First-principles data

[the Wannier-Mott model (on r2SCAN's masses and permittivity)] beta-dipotassium ditelluride [P63/mmc, hexagonal]: exciton binding energy E_b (Wannier–Mott model) = 0.170 eV, Wannier exciton Bohr radius a_X = 9.4 Å
[the Wannier-Mott model (on r2SCAN's masses and permittivity)] NbSbO4 [Cc, monoclinic]: exciton binding energy E_b (Wannier–Mott model) = 0.258 eV, Wannier exciton Bohr radius a_X = 4.9 Å
[the Wannier-Mott model (on r2SCAN's masses and permittivity)] NH4Cl3 [P-42m]: exciton binding energy E_b (Wannier–Mott model) = 0.747 eV, Wannier exciton Bohr radius a_X = 3.1 Å
[the Wannier-Mott model (on r2SCAN's masses and permittivity)] 2H-MoSe2 [P63/mmc]: exciton binding energy E_b (Wannier–Mott model) = 0.042 eV, Wannier exciton Bohr radius a_X = 13.9 Å
[the Wannier-Mott model (on r2SCAN's masses and permittivity)] NaZn4AsTe3 [P63mc, hexagonal]: exciton binding energy E_b (Wannier–Mott model) = 0.014 eV, Wannier exciton Bohr radius a_X = 61.8 Å
[the Wannier-Mott model (on r2SCAN's masses and permittivity)] Ge2ON2 [Cmc21, orthorhombic]: exciton binding energy E_b (Wannier–Mott model) = 0.293 eV, Wannier exciton Bohr radius a_X = 6.4 Å
[the Wannier-Mott model (on r2SCAN's masses and permittivity)] malayaite (CaSnSiO5): exciton binding energy E_b (Wannier–Mott model) = 0.500 eV, Wannier exciton Bohr radius a_X = 4.5 Å
[the Wannier-Mott model (on r2SCAN's masses and permittivity)] HgZnAsO4 [P-1, triclinic]: exciton binding energy E_b (Wannier–Mott model) = 0.469 eV, Wannier exciton Bohr radius a_X = 3.8 Å
[the Wannier-Mott model (on r2SCAN's masses and permittivity)] rock-salt potassium hydride: exciton binding energy E_b (Wannier–Mott model) = 0.749 eV, Wannier exciton Bohr radius a_X = 3.7 Å
[the Wannier-Mott model (on r2SCAN's masses and permittivity)] CsLuMgS3 [Cmcm, orthorhombic]: exciton binding energy E_b (Wannier–Mott model) = 0.312 eV, Wannier exciton Bohr radius a_X = 5.4 Å